Computed values

With optB88-vdW on rev-vdW-DF2 geometries, we obtain for an ordered monolayer of the phosphonic acid C7H9O3P (R-PO(OH)2 → RPO3H* + H*, R = benzyl, H* on a surface anion) on bare monoclinic ZrO2(-111) (2.25 molecules per nm², 1 per cell) (remark: not checked against measurements; protons moved, so the layer isn't quite the equation's product) a reaction energy per molecule (from the uncoated surface and the gas, negative if favourable) of -4.13 eV.

Calculations on gaseous V(tBu)Cl3 (name: (tert-butyl)trichlorovanadium) with G0W0@ωB97X-D3(BJ)//ωB97X-D3(BJ) (remark: not checked against measurements) yield a binding energy of occupied level 1 (counted from the highest, with levels of like energy grouped) of 9.1 eV, a binding energy of occupied level 2 (counted from the highest, with levels of like energy grouped) of 9.7 eV, a binding energy of occupied level 3 (counted from the highest, with levels of like energy grouped) of 9.8 eV, a binding energy of occupied level 4 (counted from the highest, with levels of like energy grouped) of 11.1 eV, a binding energy of occupied level 5 (counted from the highest, with levels of like energy grouped) of 11.5 eV and a binding energy of occupied level 6 (counted from the highest, with levels of like energy grouped) of 11.5 eV.

With RPBE//rev-vdW-DF2, we obtain for CH₃CHCHN(CH₃)CH₃* → N(CH₃)₂* + CH₃CHCH* on the Ni/Si-terminated NiSi(010) surface (b < a < c) an activation barrier from the adsorbed reactant of 0.76 eV and an energy of the transition state relative to the gas-phase reactant of 0.34 eV.

With r2SCAN+rVV10//rev-vdW-DF2, we obtain for AlH(CH₃)₂* → AlH(CH₃)* + CH₃* on the (110) face of CoAl, Al/Co-terminated, with 6.6 CH₃ nm⁻² preadsorbed (simulation cell of 0.91 nm² in the surface plane) (remark: the same calculation in rev-vdW-DF2 missed its lab check on clean surfaces' barriers; the saddle has no imaginary mode on a rigid slab; the energy of spin polarization is rev-vdW-DF2's; the layer rearranges into a higher form than its reference, and a lower one may exist; the slab's lower magnetic state isn't used) an energy of the transition state relative to the gas-phase reactant of -1.02 eV.

With B3LYP-D4/C-PCM with no outer waters, we obtain for the [Ni(HO₂)(H₂O₂)(O₂)(H₂O)₃] species in an aqueous medium (octahedral, quartet, ligand bound by 2 O and 1 OH, protonated at O ×2 and coordinated O; ligand, in any protonation state: peroxide) (remark: a ligand is largely a radical, so the oxidation state is only formal) a shortest bond length from Ni to the ligand's O of 2.011 Å, a longest bond length from Ni to the ligand's O of 2.052 Å, a bond length from Ni to the ligand's OH of 2.179 Å, a shortest bond length from Ni to water of 2.089 Å and a longest bond length from Ni to water of 2.115 Å.

With r2SCAN+rVV10, we obtain for the band of the Si-H stretch of SiH bonded to Ge and two Si (one mode per cell) beside the reacting site before the step Si2H6(g) → Si2H5* + H* (at two bonded surface atoms (bare Ge and bare Ge)) on otherwise hydrogen-terminated Si(110) surface (lateral cell size 1.3 nm²) a mean length of the stretching bonds of 1.497 Å and a Cartesian force constant between the bond's two atoms (along the bond) of 15.6 eV/Å².

Calculations on an In atom (bonded to 5 O; 2.59 Å from the defect) at an O vacancy holding one H (charge -1; as H on metal; the missing O was bonded to 2 In and 1 Ga; nearest metals In at 1.6 Å, Ga at 1.8 Å, In at 2.2 Å, In at 3.5 Å and In at 3.5 Å) in amorphous In-Ga oxide (In:Ga = 2:1) with DFT (r2SCAN) (remark: not checked against measurements; a learned potential made the glass; it may ionize in a larger cell; metals trap two of the electrons, and in HSE06 such forms are almost never as stable as charge +1; without the cell's charged background, about 0.2 eV higher per unit of positive charge; with the core hole its sign may differ) yield an initial-state In 1s binding-energy shift (relative to its element's mean in the defect-free film) of 0.15 eV and an initial-state In 1s binding-energy shift (relative to the same atom without the defect) of 0.13 eV.

With DFT (PBEsol), we obtain for Cr_W at a ⟨100⟩-type edge dislocation in W (Im3̄m) (dislocation with b = ⟨100⟩ lying along ⟨011⟩ in the (011) slip plane, defect–image distance 8.9 Å along the line) a distance from Cr to its nearest atom (in the bulk) of 2.70 Å and a Löwdin charge of Cr (in the bulk) of 0.35 e.

With transition-state theory on r2SCAN+rVV10, we obtain for the reaction Ti-O + H2S → Ti-SH + H-O of one molecule with one Ti-O bond in amorphous TiO2 (at one 2.08 Å bond picked for a low transition state and for a low product, with the attacked Ti bonded to 5 O, and the leaving O to 2 Ti at an angle of 143° to the bond) (remark: not checked against measurements; a learned potential made the glass; other bonds change too; includes the molecule's move from another atom, where it may react more easily; the attacked bond doesn't fully break; no tunnelling or back reaction) a log10 of the prefactor in s⁻¹ (including the zero-point term, 25 °C) of 14.4, a log10 of the prefactor in s⁻¹ (including the zero-point term, 400 °C) of 13.5 and a log10 of the prefactor in s⁻¹ (including the zero-point term, 900 °C) of 13.2.

Calculations on a C atom (in C2H6N; bonded to 3 H and N; one of 2 alike) of the adsorbed product of the step Sn(NMe2)4 → Sn(NMe2)3* + NMe2* on clean monoclinic HfO₂(1̄11) slab (at a coverage of 0.76/nm²) with r2SCAN ΔSCF on r2SCAN+rVV10 geometries (remark: its lab check passed, but had no case like this; the product may have lower forms) yield a core-level C 1s binding energy (from the vacuum level of the adsorbate-free surface, calibrated to one measured line) of 289.97 eV.

With RPBE//rev-vdW-DF2, we obtain for the reaction Al(CH3)3* → Al(CH3)2* + CH3* on Al-terminated θ-CuAl2(001) precovered with 3.8 (Cp) per nm² (1.83 nm² cell) (remark: the barrier may be far too high, as the path may not begin at the reactant's lowest pose; the surface itself rearranges; the layer rearranges into a higher form than its reference, and a lower one may exist; the search may have missed a lower arrangement of the layer) an energy of the transition state relative to the gas-phase reactant of 2.24 eV.

Calculations on adsorbed MoBr₄ reacting with adsorbed Si to give adsorbed MoBr₃ plus adsorbed SiBr on the Si-terminated (110) surface of Mo₃Si precovered with 8.9 Si per nm² (simulation cell of 1.35 nm² in the surface plane) with harmonic transition-state theory on RPBE//rev-vdW-DF2 (remark: an adsorbed state may be short-lived; only an estimate, as no saddle converged; may be too fast, as any rise to the separated fragments isn't counted) yield a log10 of the forward rate constant in s⁻¹ (200 °C, per site at unit coverages) of 4.4, a log10 of the forward rate constant in s⁻¹ (300 °C, per site at unit coverages) of 5.9 and a log10 of the forward rate constant in s⁻¹ (400 °C, per site at unit coverages) of 6.9.

With hybrid DFT (HSE06), we obtain for the complex formed by hafnium-site scandium and zirconium-site yttrium in HfZrO₄ (Pc) (polar orthorhombic phase, Hf and Zr in alternate (001) planes, charge -1, spin 1/2, about C1 symmetry, nucleus: Hf with 7 O at 2.04 to 2.22 Å, 2.17 Å from the atom with the most spin) (remark: this charge is never the stable one) a net spin on the atom (in its Voronoi cell) of -0.016 electrons, a net s spin on the atom (in its PAW sphere) of -0.001 electrons, a net p spin on the atom (in its PAW sphere) of -0.001 electrons and a net d spin on the atom (in its PAW sphere) of -0.016 electrons.

Calculations on a Zn atom (bonded to 5 O; to 4 O without the defect; 2.58 Å from the defect) at interstitial H (charge +1; as a hydroxyl; nearest metals Ga at 2.3 Å, Zn at 2.6 Å, Zn at 2.6 Å, Ga at 3.1 Å and Zn at 3.1 Å) in amorphous gallium zinc oxide with an atomic Ga:Zn ratio of 2:1 with DFT (r2SCAN) (remark: not checked against measurements; a learned potential made the glass; without the cell's charged background, about 0.2 eV higher per unit of positive charge; with the core hole its sign may differ) yield an initial-state Zn 1s binding-energy shift (relative to its element's mean in the defect-free film) of 0.24 eV and an initial-state Zn 1s binding-energy shift (relative to the same atom without the defect) of -0.07 eV.

With rev-vdW-DF2//r2SCAN+rVV10, we obtain for Ge(111) whose top Ge atoms each carry one H, after 0.8 O per nm² have adsorbed (lateral cell area of 1.25 nm²) (remark: r2SCAN+rVV10 missed its lab check on level shifts) a shift of the vacuum level from the unmodified surface (against the potential deep in the slab) of 0.06 eV.

With G0W0@ωB97X-D3(BJ)//ωB97X-D3(BJ), we obtain for gaseous SeF3 (name: selenium trifluoride) (remark: not checked against measurements) a binding energy of occupied level 13 (counted from the highest, with levels of like energy grouped) of 24.8 eV, a binding energy of occupied level 14 (counted from the highest, with levels of like energy grouped) of 36.5 eV and a binding energy of occupied level 15 (counted from the highest, with levels of like energy grouped) of 38.7 eV.